HfO$_{4}$Zr (space group Pc, no. 7), defect pair of N on the O site and Ga on the Hf site, polar orthorhombic phase, Hf and Zr in alternate (001) planes, charge +1, spin 1/2, on the O site with 2 Hf and 1 Zr at a mean 2.11 Å, about C1 symmetry, nucleus: N with 1 O at 1.38 Å, 1 Ga at 1.92 Å and 1 Zr at 2.40 Å, part of the defect and with the most spin by r2SCAN on HSE06 geometries (remark: in a test radical the isotropic part was over 25% off the all-electron value) → ¹⁴N isotropic hyperfine coupling constant 61.3 MHz, dipolar hyperfine coupling T of ¹⁴N (A∥ = A$_{iso}$ + 2T) 41.7 MHz
AlN, Ti on the Al site, charge -1, spin 1, about C3v symmetry, nucleus: N with 3 Al at 1.83 to 1.85 Å and 1 Ti at 2.07 Å, 2.07 Å from the atom with the most spin, mean of 3 alike by r2SCAN on HSE06 geometries (remark: in a test radical the isotropic part was over 25% off the all-electron value) → ¹⁴N isotropic hyperfine coupling constant -0.94 MHz, dipolar hyperfine coupling T of ¹⁴N (A∥ = A$_{iso}$ + 2T) 0.52 MHz
GaN, defect pair of Zn on the Ga site and As on the N site, charge 0, spin 1/2, about Cs symmetry, nucleus: N with 3 Ga at 1.92 to 1.93 Å and 1 Zn at 1.96 Å, 3.27 Å from the atom with the most spin by DD-PBE0 on HSE06 geometries → ¹⁴N isotropic hyperfine coupling constant 6.31 MHz, dipolar hyperfine coupling T of ¹⁴N (A∥ = A$_{iso}$ + 2T) 3.64 MHz, e²Qq/h (¹⁴N) -0.69 MHz, site spin magnetisation (Voronoi-cell integration) 0.067 electrons
h-BN (space group P6$_{3}$/mmc, no. 194), defect pair of a H interstitial and C on the B site, at the measured lattice, charge +1, spin 1/2, about C3v symmetry, nucleus: N with 3 B at 1.47 Å, 1.79 Å from the atom with the most spin by DFT-HSE06 (remark: this charge is never the stable one) → ¹⁴N isotropic hyperfine coupling constant 13.0 MHz, dipolar hyperfine coupling T of ¹⁴N (A∥ = A$_{iso}$ + 2T) 5.96 MHz, e²Qq/h (¹⁴N) 0.81 MHz, quadrupole asymmetry parameter 0.00, site spin magnetisation (Voronoi-cell integration) 0.107 electrons, atomic s spin population ρ$_{s}$ (PAW sphere) 0.006 electrons
cubic In$_{2}$O$_{3}$, defect pair of N on the O site and Ga on the In site, charge +3, spin 1, on the In site with 6 O at a mean 2.19 Å, about C1 symmetry, nucleus: N with 1 O at 1.25 Å and 1 Ga at 2.06 Å, part of the defect and with the most spin by DD-PBE0 on HSE06 geometries (remark: the ground state is unsure) → ¹⁴N isotropic hyperfine coupling constant 18.2 MHz, dipolar hyperfine coupling T of ¹⁴N (A∥ = A$_{iso}$ + 2T) -16.3 MHz, e²Qq/h (¹⁴N) 1.80 MHz, site spin magnetisation (Voronoi-cell integration) 1.157 electrons
OZn, defect pair of N on the O site and In on the Zn site, charge +1, spin 1/2, about C1 symmetry, nucleus: N with 3 Zn at 1.98 to 2.12 Å and 1 In at 2.07 Å, part of the defect and with the most spin by DFT-HSE06 → ¹⁴N isotropic hyperfine coupling constant 18.7 MHz, dipolar hyperfine coupling T of ¹⁴N (A∥ = A$_{iso}$ + 2T) 32.2 MHz, e²Qq/h (¹⁴N) 5.27 MHz, quadrupole asymmetry parameter 0.30, site spin magnetisation (Voronoi-cell integration) 0.703 electrons, atomic s spin population ρ$_{s}$ (PAW sphere) 0.016 electrons
β-N$_{4}$Si$_{3}$, Rh interstitial, charge 0, spin 1/2, about C1 symmetry, nucleus: N with 3 Si at 1.75 Å and 1 Rh at 2.38 Å, 2.38 Å from the atom with the most spin by DFT-HSE06 → ¹⁴N isotropic hyperfine coupling constant 5.51 MHz, dipolar hyperfine coupling T of ¹⁴N (A∥ = A$_{iso}$ + 2T) 1.52 MHz, e²Qq/h (¹⁴N) -1.46 MHz, quadrupole asymmetry parameter 0.17, site spin magnetisation (Voronoi-cell integration) 0.021 electrons, atomic s spin population ρ$_{s}$ (PAW sphere) 0.002 electrons
sinoite (N$_{2}$OSi$_{2}$), defect pair of antisite N on the O sublattice and antisite N on the O sublattice, charge +1, spin 1/2, about Cs symmetry, nucleus: N with 3 Si at 1.71 to 1.74 Å, 3.66 Å from the atom with the most spin, mean of 2 alike by r2SCAN on HSE06 geometries (remark: in a test radical the isotropic part was over 25% off the all-electron value) → ¹⁴N isotropic hyperfine coupling constant 3.62 MHz, dipolar hyperfine coupling T of ¹⁴N (A∥ = A$_{iso}$ + 2T) 0.78 MHz